fluorinated β-Ga2O3(010), with 11.6 F per nm², ligand transfer F* + CH3OH → OCH3* + HF, which hands OCH3 to a top Ga atom (originally bonded to 3 F and 2 O), 1.37 nm² cell
functional: r²SCAN+rVV10
remark: the surface is metastable, as it has a lower form
interatomic O-Ga distance in the activated complex (bond made by the reaction): 1.93 Å
interatomic H-F distance in the activated complex (bond made by the reaction): 0.94 Å
r(H-O) at the TS, bond broken: 2.00 Å
r‡(F-Ga), shorter of two cleaved bonds: 2.11 Å
F-Ga distance at the transition state, a bond that the reaction breaks, longer of two: 4.30 Å
lower bound on the magnitude of the transition-state imaginary frequency: 92 cm⁻¹

reactant complex of the gas-phase oxidative addition Rh(hfac)(CO) + SiH2Cl2 → RhH(SiHCl2)(hfac)(CO), singlet; hfac: hexafluoroacetylacetonate
functional: PW6B95-D3(BJ)//ωB97X-D3(BJ)
remark: not checked against measurements
H(298 K) − ΣH(free reactants, 298 K): -106.5 kJ/mol

single Pt atom adsorbed at the B step edge (triangular microfacet) of Al(111)
functional: transition-state theory on PBEsol with r²SCAN+rVV10's prefactor
remark: the same calculation in r2SCAN+rVV10 missed its lab check on barriers; the adatom is metastable, as it's lower once it enters or rearranges the surface; the prefactor is assumed, and may be tenfold off
Γ_hop per path on the terrace at 25 °C: 9.7e+09 s⁻¹
Γ_hop per path on the terrace at 100 °C: 2.9e+10 s⁻¹
Γ_hop per path on the terrace at 250 °C: 9.9e+10 s⁻¹

CH₃C(ads) → CH₂C(ads) + H(ads) on HfN(100) with mixed Hf/N termination
functional: rev-vdW-DF2
remark: not checked against measurements
surface reaction energy ΔE, each adsorbate in its own cell: -0.07 eV

amorphous-phase Si₄O₅N₂, reaction Si-O + HCl → Si-Cl + H-O of one molecule with one Si-O bond, transition structure for one 1.62 Å bond taken as typical, between an attacked Si with 3 O and 1 N nearest neighbours and a leaving O with 2 Si at 124° to the bond
functional: r²SCAN+rVV10
remark: a learned potential made the glass; the attacked bond doesn't fully break
QTAIM charge of the attacked Si center: 3.18 e
Bader charge on the leaving O atom: -1.54 e
Bader effective charge of the Cl atom originating from the molecule: -0.76 e
AIM charge on the hydrogen atom being transferred: 0.69 e

bilayer model 2 of a-SiO₂ on top of a-InGaZnO₄, O atom (bonded to 1 N at 1.24 Å and 1 Zn at 2.21 Å with an angle of 99°; bonded to the added N; 2.4 Å into the amorphous InGaZnO4 from the interface) at an O vacancy with added N (charge +5; 2.8 Å into the amorphous InGaZnO4 from the interface) in a stack
functional: HSE06
remark: one small model of the interface; includes a wider rearrangement of the stack; an unsure alignment; atoms move off their sites; the defect has rebonded away from its first site
ground-state intrinsic atomic orbital charge q_IAO of O: -0.40 e

(101̄0) slab in vacuum with 6 cation layers cleaved from bulk wurtzite AlN (space group P6_3mc), dopants in the surface cation layer: 1 Lu for Al in a bare 3×2 cell of 92 Å²
functional: r²SCAN+rVV10
remark: not checked against measurements; the k-mesh can miss a band edge; 4f levels left out
ionization potential (IP) at the face nearest the dopants: 5.01 eV
ionisation potential of the surface furthest from the dopants: 5.73 eV
electron affinity χ on the dopant side: 2.21 eV
electron affinity of the far surface: 2.93 eV
calculated band gap (counting any surface states): 2.81 eV

CHNH* → HCN* + H* on Al/Cu-terminated η2-CuAl(001) (axes b < c < a)
functional: optB88-vdW//rev-vdW-DF2
remark: not checked against measurements
surface reaction energy ΔE, each adsorbate in its own cell: 0.58 eV

θ-TaN(0001), with a full layer of NH in the places of the next N, reaction N-Ta(NtBu)(NEt2)2* + NH2 → N-Ta(NtBu)(NEt2)(NEtCHMe)* + NH3 (hydrogen abstraction by a radical; following N-H* + Ta(NtBu)(NEt2)3 → N-Ta(NtBu)(NEt2)2* + HNEt2; the grafted Ta is bonded to one N of the surface), 0.89 nm² cell
functional: r²SCAN+rVV10
net Bader charge of the reacting C atom at the saddle point: 0.34 e
net Bader charge of the reacting H atom at the saddle point: 0.16 e
net Bader charge of the reacting N atom at the saddle point: -0.86 e

gallium zinc oxide (amorphous, 2 Ga per 1 Zn), O atom (bonded to 2 Ga and 1 Zn; 2.58 Å from the defect) at an O vacancy with one H 2.6 Å away (charge -1; as H on metal; the missing O was bonded to 3 Ga; the metals nearest to the vacant site are Ga at 1.4 Å, Ga at 1.6 Å, Ga at 2.2 Å, Ga at 3.4 Å and Zn at 3.4 Å)
functional: r²SCAN
remark: such values missed their lab check; a learned potential made the glass; metals trap two of the electrons
¹⁷O quadrupolar coupling constant C_Q: 5.83 MHz
η (EFG): 0.37

indium zinc oxide (amorphous, 1 In per 5 Zn), O atom (bonded to 2 In and 2 Zn at 1.99 to 2.19 Å), melt-quench model no. 5, without defects
functional: r²SCAN with semicore states
remark: such values missed their lab check; a learned potential made the glass
¹⁷O quadrupolar coupling constant C_Q: 2.22 MHz

Sc(N(CH₃)₂)3(g) + HCOOH(g) → Sc(N(CH₃)₂)2(HCOO)(g) + HN(CH₃)₂(g)
functional: ωB97X-D3(BJ)
entropy of reaction at 298 K and 1 bar: 0.6 J/(mol K)
ΔZPE_rxn: 3.8 kJ/mol

GaF3(01-12) at its sixfold site, reaction Ga(HCOO)2* + F* + HCOOH(g) → Ga(HCOO)3* + HF(g) at a top Ga atom (originally bonded to 6 F), 2.01 nm² cell
functional: ωB97M-V//r²SCAN+rVV10
remark: not checked against measurements; a state may be metastable
reaction energy for uptake of the ligand: -0.01 eV

isolated Mo adatom on Au(111) at an A step (square microfacet)
functional: transition-state theory on RPBE with r²SCAN+rVV10's prefactor
remark: the same calculation in r2SCAN+rVV10 missed its lab check on barriers; the adatom is metastable, as it's lower once it enters or rearranges the surface
Γ_edge per path for hops along the step foot at 25 °C: 11000 s⁻¹
Γ_edge per path for hops along the step foot at 100 °C: 570000 s⁻¹
Γ_edge per path for hops along the step foot at 250 °C: 5e+07 s⁻¹
Γ_edge per path for hops along the step foot at 400 °C: 6e+08 s⁻¹

rutile GeO2 (P42/mnm), Ga on Ge's site, charge 0, spin 1/2, about Cs symmetry, nucleus: Ge with 6 O at 1.83 to 2.00 Å, 2.0 Å from the atom with the most spin
functional: DD-PBE0 on HSE06 geometries
Voronoi atomic spin population ρ: -0.008 electrons

amorphous In-Ga-Zn oxide (In:Ga:Zn = 3:1:1), O atom (bonded to 3 In and 1 Zn; 3.96 Å from the defect) at an O vacancy holding one H (charge -1; as H on metal; the missing O was bonded to 2 In and 1 Ga; nearest metals In at 2.0 Å, Ga at 2.2 Å, In at 2.3 Å, In at 3.4 Å and Ga at 3.6 Å)
functional: r²SCAN
remark: such values missed their lab check; a learned potential made the glass; metals trap two of the electrons, and in HSE06 such forms are almost never as stable as charge +1; the sign means little, as η is near 1
¹⁷O quadrupolar coupling constant C_Q: 2.42 MHz
η (EFG): 0.99

ZnTe (zinc telluride) (F4̄3m, #216), N incorporated on the Te sublattice (NTe), ground-state configuration in each charge state
functional: DD-r²SCAN
remark: not checked against measurements
defect relaxation volume in charge state -1 at E_F = E_VBM: -48.5 Å^3
relaxation volume ΔV_rel of the -1 charge state, Fermi energy at the conduction band edge: -65.4 Å^3
rate of change of the formation energy with equibiaxial tensile strain in (001), charge -1, Fermi level at the top of the valence band: 141 meV/%
dE^f/dε under [110] uniaxial tension, charge state -1, E_F = E_V: 70 meV/%

bare W(110), C atom (in CO; bonded to O, and to 4 W of the surface) of the adsorbed product of the step CCTBA → CO* + C11H10Co2O5* (CCTBA dissociates at its Co-C bond), coverage 0.88 per nm²
functional: PBEsol ΔSCF on r²SCAN+rVV10 geometries
remark: not checked against measurements; the product may have lower forms
core-level C 1s binding-energy shift (relative to C bonded to O and Co in gaseous CCTBA, a mean over 6 such atoms, after adding the adsorbate-free surface's work function): -3.40 eV

amorphous multicomponent oxide with In, Ga and Zn cations in a mole ratio of 1:2:1, O atom (bonded to 1 In, 2 Ga and 1 Zn; 2.98 Å from the defect) at interstitial H (charge -1; as H on metal; nearest metals Ga at 1.5 Å, Ga at 2.6 Å, Ga at 2.8 Å, Ga at 3.4 Å and Zn at 3.4 Å)
functional: HSE06 on r²SCAN geometries
remark: such values missed their lab check; a learned potential made the glass; usually not the lowest form at this charge; includes a lasting rearrangement of the glass; the sign means little, as η is near 1
¹⁷O quadrupolar coupling constant C_Q: -2.50 MHz

amorphous In-Ga-Zn oxide (In:Ga:Zn = 2:3:1), Ga atom (bonded to 5 O; 3.60 Å from the defect) at an O vacancy (charge +2; the missing O was bonded to 2 In and 2 Ga; nearest metals Ga at 2.2 Å, In at 2.4 Å, In at 2.5 Å, Ga at 3.0 Å and Ga at 3.3 Å)
functional: r²SCAN
remark: not checked against measurements; a learned potential made the glass; without the cell's charged background, about 0.2 eV higher per unit of positive charge; with the core hole its sign may differ
initial-state gallium 1s core-electron binding energy minus its mean value in the film without defects: 0.05 eV
initial-state ΔBE(Ga 1s) vs. the same atom without the defect: 0.25 eV

1.4×10²¹ cm⁻³ Be-doped InAlP₂ (P-4m2 host, In-site dopant fraction 12.5%), ordered alloy, periodically repeated neutral dopants, lattice constants fixed at the undoped r2SCAN values, no SOC
functional: HSE06 on r²SCAN geometries
remark: not checked against measurements
no. of itinerant holes per dopant atom: 1
calculated E_g (undoped host): 2.266 eV

bare Ni(111), ordered monolayer of the sulfonic acid C12H26O3S (R-SO3H → RSO3* + ½ H2, R = dodecyl)
functional: optB88-vdW on rev-vdW-DF2 geometries
remark: not checked against measurements; a small difference, which magnifies errors
reaction energy ΔE_r per molecule inserted into the monolayer (from 3.21 to 3.85 molecules/nm², negative if downhill): -2.2 eV
reaction energy ΔE_r per molecule inserted into the monolayer (from 3.85 to 4.81 molecules/nm², negative if downhill): -3.0 eV

aqueous conversion of [Sr(C10H12N2O8)(H2O)3]²⁻ (tricapped trigonal prismatic, singlet, ligand bound by 2 amine N and 4 carboxyl O) to [Sr(C10H12N2O8)(H2O)2]²⁻ (dodecahedral, singlet, ligand bound by 2 amine N and 4 carboxyl O), balanced by liquid water; ligand, in any protonation state: ethylenediaminetetraacetate
functional: r²SCAN-D4/SMD//B3LYP-D4 with no outer waters
remark: not checked against measurements
standard Gibbs energy change at 25 °C: -14.4 kJ/mol

bare tetragonal SrTiO3(001), SrO-ended, ordered monolayer of the thiol C18H38S (R-SH → RS* + H*, R = octadecyl, H* on a surface anion)
functional: rev-vdW-DF2
remark: not checked against measurements; a small difference, which magnifies errors; at one density or more, protons moved, so the layer isn't quite the equation's product
reaction energy ΔE_r per molecule inserted into the monolayer (from 3.30 to 4.95 molecules/nm², negative if downhill): -2.2 eV